Simulation summary

The Bi_S defect (3-fold site) in a sheet of Sc₂S₃ (scandium(III) sulfide) (1 out of 21) was studied in LDA (remark: doubtful), where its work function equals 5.7 eV.

Within BEEF-vdW, Pd₇InBi₂Te₂ (palladium indium bismuth telluride) in I4/mmm is found to have a density of states within about 0.4 eV of the Fermi level of 0.419 states/eV per atom.

Within HSE06, As1 Au1 Se2 Y4 in P2/m is found to have a density of states within about 0.4 eV of the Fermi level of 0.454 states/eV per atom.

Within N12, the neutral Auᵢ defect in intermetallic LaAu₄Ga₃ in P4/mmm (32 atoms per supercell, pure elements as reference) (remark: doubtful: it includes the strain energy of another functional's geometry) is found to have a formation energy of -0.2 eV.

Within PBEsol, a (101̄0)-oriented intermetallic ScZr₃Ru₄ surface in R3̄m (6.6 Å thick) is found to have a density of states within about 0.2 eV of the Fermi level of 0.774 states/eV per atom.

The Ag_Al defect in Ti₂AlN MAX phase (doped with 12.5% silver) was studied in r²SCAN, where its lattice constant a equals 2.985 Å, its lattice constant c equals 13.65 Å, its mean distance from the doped site to its 12 nearest neighbours equals 2.925 Å and its change in volume per atom equals 0.754 %.

a (101)-oriented intermetallic NbMo₄ surface in I4/m (8.6 Å thick) was studied in HISS, where its calculated band gap equals 0.0 eV.

Within r²SCAN+rVV10, a neutral Br vacancy in TlMnVBr6 in P312 (27-atom cell) is found to have a density of states within about 0.4 eV of the Fermi level of 0.231 states/eV per atom, a spin polarisation near the Fermi level of 100 %, a net spin moment of the cell of 22 μB and a largest spin moment on one atom of 4.586 μB.